First-principles data

rhombohedral InSeTeY in R3m, temperature: 300, bands: hse06, carriers: electrons, doping: 19; r2SCAN's bands fitted to HSE06's (with spin-orbit coupling); band gap of the bands used, in HSE06 with spin-orbit coupling 0.44 eV